Computed values

interstitial H in a-InGaZnO4 cooled at a rate of 270 K ps⁻¹, number of atoms: 168, sample index: 3
functional: r²SCAN
remark: a learned potential made the glass; not checked against measurements
average energy across every O site relative to the most stable form found, +1 charge state: 1.15 eV
SD of the energy over all O sites, q = +1: 0.45 eV

4H-SiC (P63mc), Mn on Si's site, 4H polytype, charge -1, spin 2, on the quasi-cubic site of Si, about Cs symmetry, nucleus: C with 3 Si at 1.85 to 1.87 Å and 1 Mn at 2.01 Å, 2.01 Å from the atom with the most spin
functional: DD-PBE0 on HSE06 geometries
A_iso(¹³C): -14.6 MHz
anisotropic ¹³C HFC A_aniso (A∥ = A_iso + 2A_aniso): -2.22 MHz
integrated spin magnetization in the atom's Voronoi volume: -0.098 electrons

HZO (HfZrO4) (#7), oxygen divacancy, polar orthorhombic polymorph, Hf/Zr ordered on alternate (001) planes, net charge +2, on O sites with coordination shells [2 Hf at 2.04–2.13 Å + 1 Zr at 2.17 Å] and [2 Hf at 2.12–2.24 Å + 2 Zr at 2.15–2.26 Å]
functional: r²SCAN
remark: such values missed their lab check
initial-state shift in O 1s core-electron binding energy (ΔCEBE) from its perfect-crystal value, for a single atom 3.7 Å from the defect center: 0.65 eV
initial-state shift in O 1s core-electron binding energy (ΔCEBE) from its perfect-crystal value, for a single atom 3.8 Å from the defect center: 0.29 eV
initial-state shift in O 1s core-electron binding energy (ΔCEBE) from its perfect-crystal value, for a single atom 3.9 Å from the defect center: 0.25 eV
initial-state shift in O 1s core-electron binding energy (ΔCEBE) from its perfect-crystal value, for a single atom 4.1 Å from the defect center: 0.34 eV
initial-state shift in O 1s core-electron binding energy (ΔCEBE) from its perfect-crystal value, for a single atom 4.6 Å from the defect center: 0.50 eV

dissociative electron capture by gaseous RuF6 to give RuF5⁻ and atomic fluorine
functional: B2GP-PLYP-D3(BJ)//ωB97X-D3(BJ)
remark: not checked against measurements; a ground state's spin is unsure
Eth (thermochemical, 0 K): -2.68 eV

a free-standing (101) film of 8 cation layers cut from polar orthorhombic (Pca21) HfO2, polar axis c, with 5 H2O taken up on each face per 36 Å² cell
functional: r2SCAN+rVV10
remark: not checked against measurements; it may have no barrier to the lower form; only metastable
average metal–oxygen bond distance for O bonded to 3 cations at the positively poled surface: 2.08 angstrom
mean Bader partial charge on oxygen atoms bridging 3 cations at the face toward which the polarization points: -1.32 e
mean bond length ⟨d⟩ between OH and its 1 cation neighbour on the face with positive bound charge: 2.09 angstrom
mean Bader charge on OH bonded to 1 cation at the positive polar face: -0.69 e
⟨d(M–OH)⟩ for μ_2-OH on the P+ face: 2.13 angstrom
mean q_Bader of OH bound to 2 cations (P+ surface): -0.68 e

clean (111) surface of copper, RuO4 adsorbed on a full inhibitor layer of trichloro(propyl)silane (bound by Si(nPr)Cl3 → SiC3H7Cl2* + Cl*; 2.0 per nm²), in-plane cell area 1.48 nm²
functional: optB88-vdW//r2SCAN+rVV10
remark: not checked against measurements; it binds more strongly between the inhibitors
molecular ΔE_ads (negative for binding): -0.68 eV

reaction 2 Ir(CH2CHCH2)(CO)3(g) + 9 Al(CH3)3(g) → Ir2Al9(s) + 33/2 C2H2(g) + 6 CO(g) + 29 H2(g)
functional: ωB97M-V with measured sublimation enthalpies and rev-vdW-DF2's formation energy of the solid
remark: this method missed its lab check
enthalpy of reaction at 298 K: 42.97 eV

gallium phosphide (GaP), titanium dopant on a gallium site, +1 charge state, excluding phonon scattering by free carriers
functional: r2SCAN + T-matrix and Boltzmann transport
remark: this method missed its lab check on dopants that give free carriers; the defect's scattering is probably a little low
defect concentration for a 10% reduction in lattice thermal conductivity at 300 K: 6.6e+18 cm^-3
defect concentration for a 50% reduction in lattice thermal conductivity at 300 K: 9e+19 cm^-3

surface reaction CH3CH2NHCH3_ads → CH3CHNHCH3_ads + H_ads on single-crystal Ru(10-15)
functional: optB88-vdW//rev-vdW-DF2
remark: the same calculation in rev-vdW-DF2 missed its lab check
energy barrier for the surface reaction from the adsorbed initial state: 0.52 eV
saddle-point energy with respect to the gaseous reactant: -1.26 eV

amorphous SiO2 with 4.1 OH per 100 Å² of surface, reaction O-H* + Ru(tmm)(CO)3 → O-Ru(CO)3(tmm·H)* (Ru(tmm)(CO)3 = tricarbonyl(trimethylenemethane)ruthenium) at a full inhibitor layer of (dimethylamino)trimethylsilane (bound by SiMe3(NMe2) + H* → SiC3H9* + C2H7N; 2.8 per nm²), cell footprint 1.45 nm², gas pressure set to 10 Pa
functional: transition-state theory on rev-vdW-DF2//r2SCAN+rVV10
remark: not checked against measurements; an unconfirmed saddle; one patch of a glass that a learned potential made; the slab has a lower form; with estimated vibrations
Arrhenius Ea of the reaction from the adsorbed state at 250 °C: 2.94 eV
log10(k/s⁻¹) from the adsorbed state at 250 °C: -16.4
common logarithm of the rate coefficient for the reverse process (per second) at 250 °C: 6.7
log10(r_fwd / s⁻¹) per site at 250 °C, reverse reaction neglected: -26.5

V_O defect in the interface region of a-SiO2 on a-InGaZnO4, layer: amorphous SiO2, distance from interface 2: 5.6 Å, bonded atoms: 2 Si
functional: r²SCAN
remark: one site in one model; shallow levels aren't counted
equilibrium trap charge state with EF at Ev of a-InGaZnO4: 2 e
q at EF = E_CBM of amorphous InGaZnO4: 0.00 e

interstitial H near the interface of HfO2/SiO2 on Si0.75Ge0.25(001) strained to Si, 0.4 Å into the Si0.75Ge0.25 from interface 4, the lower (001) face of Si0.75Ge0.25 against SiO2, bonded to 2 Si at charge +1, bonded to 1 Si at charge -1
functional: HSE
remark: one site in one model; its depth differs with its charge; this method missed its lab check
effective correlation energy U_eff at charge state 0: -1.54 eV

non-crystalline Si2N2O, reaction Si-N + H2 → Si-H + H-N of one molecule with one Si-N bond, min. found across such bonds
functional: PBE0-D3(BJ) on r2SCAN+rVV10 geometries
remark: the same calculation in r2SCAN+rVV10 missed its lab check on reaction energies; a learned potential made the glass
energy of reaction from the separated gas molecule and glass, negative when energetically favored: -0.94 eV

gaseous SOBr2, name: thionyl bromide
functional: ωB97M-V//ωB97X-D3(BJ)
change in cation energy upon geometry optimization from the neutral structure: -0.32 eV
E(anion, optimized) − E(anion, neutral geometry): -1.51 eV

electron ionization of gaseous In(SH)3 with neutral loss of In(SH)2 to leave SH⁺ and 2 free electrons
functional: PBE0-D3(BJ)//ωB97X-D3(BJ)
remark: not checked against measurements
Eth (thermochemical, 0 K): 13.35 eV

(0001) face of beta-Si3N4 carrying 6.0 OH and 6.0 NH groups per square nanometer, etch step (*N)2(*NH)SiF + HF(g) → (*N)2SiF2···*NH2 (HF adding across the Si-N back bond (to *NH), with a neighbouring group of the surface as the proton's relay), A_cell = 1.50 nm²
functional: transition-state theory on HSE06-D3(BJ)//r2SCAN+rVV10 with a ωB97M-V cluster correction
remark: r2SCAN+rVV10 missed its lab check on barriers; the surface is metastable, as it has a lower form
log₁₀[r(1 Torr, 25 °C)/s⁻¹] for reaction from the gas phase (r per free site): -11.9
log₁₀[r(1 Torr, 250 °C)/s⁻¹] for reaction from the gas phase (r per free site): -6.0
log₁₀[r(1 Torr, 600 °C)/s⁻¹] for reaction from the gas phase (r per free site): -2.8
common logarithm of the rate coefficient in s⁻¹ for crossing the barrier from the adsorbed state at 25 °C: -9.6
common logarithm of the rate coefficient in s⁻¹ for crossing the barrier from the adsorbed state at 250 °C: -0.3
common logarithm of the rate coefficient in s⁻¹ for crossing the barrier from the adsorbed state at 600 °C: 4.5

a-InGaZnO (In:Ga:Zn = 4:2:3), O atom (bonded to 1 In, 1 Ga and 1 Zn at 1.82 to 2.11 Å), defect-free, melt-quenched sample 5
functional: LAK on r2SCAN geometries
remark: such values missed their lab check; a learned potential made the glass
¹⁷O QCC (C_Q): 5.73 MHz

Zn on W's site in free-standing monolayer 2H-WS2
functional: HSE
remark: such values missed their lab check
(+1/0) thermodynamic transition level above the valence band edge: 0.26 eV
(+1/0) thermodynamic transition level below the conduction band edge: 2.11 eV
(+1/0) charge transition level relative to the vacuum level: -5.86 eV
(0/−1) thermodynamic transition level above the valence band edge: 1.23 eV
(0/−1) thermodynamic transition level below the conduction band edge: 1.13 eV
(0/-1) charge transition level relative to the vacuum level: -4.88 eV

the reaction TiCpCl3* + Al* → TiCpCl2* + AlCl* on Al-terminated γ-TiAl(110)
functional: rev-vdW-DF2
remark: this method missed its lab check
Ea relative to separately adsorbed reactants: 0.22 eV

gaseous Cr(CO)3, name: tricarbonylchromium
functional: ωB97M-V//ωB97X-D3(BJ)
remark: not checked against measurements; a ground state's spin is unsure
vertical electron affinity: 1.00 eV
electron affinity E(optimized neutral) − E(optimized anion): 1.11 eV
anion vertical electron detachment energy (VEDE): 1.26 eV

gallium aluminum nitride GaAl7N8 (#8), tungsten dopant on a gallium site, alloy with ordered site occupancies
functional: r2SCAN with HSE06 band edges
zero-phonon transition energy for electron capture by the q = +2 defect: 2.96 eV
lattice relaxation energy for electron capture by the +2 charge state: 0.67 eV
mean phonon energy of the q → q − 1 electron-capture transition with q = +2: 92 meV
lower limit of the Huang-Rhys parameter for electron capture at q = +2: 7.3
classical activation energy for non-radiative electron capture by a centre of charge +2: 1.95 eV
PL band width W(300 K) for electron capture by the +2 state: 0.60 eV

dissociative electron capture by gaseous PtF6 to give PtF5⁻ and atomic fluorine
functional: ωB97M-V//ωB97X-D3(BJ)
remark: not checked against measurements; far from the other functionals
Eth (thermochemical, 0 K): -4.00 eV

single Cu atom adsorbed on clean TiN(111) with Ti as the outermost layer
functional: rev-vdW-DF2
remark: the program warned about an electronic state
distance to the closest Ti atom at the transition state for the easiest surface hop: 2.48 angstrom
adatom z coordinate at the saddle point of the easiest hop, with the clean surface's topmost atom at z = 0: 1.93 angstrom
Bader charge in the transition state (TS) of the easiest hop: -0.62 e
adatom local spin magnetic moment, magnitude, by Hirshfeld analysis at the saddle of the minimum-barrier hop: 0.09 μ_B

molybdenum cobalt boride Mo2CoB2 (#71), (001)-oriented single crystal, current direction [100], completely diffuse boundary scattering at the surfaces
functional: r2SCAN + a Boltzmann size-effect model
remark: not checked against measurements; its bulk resistivity comes from a calculation that missed its lab check
295 K resistivity of a square nanowire, 5 nm × 5 nm cross-section: 40.1 micro-ohm cm
295 K resistivity of a square nanowire, 10 nm × 10 nm cross-section: 29.9 micro-ohm cm
295 K resistivity of a square nanowire, 20 nm × 20 nm cross-section: 25.0 micro-ohm cm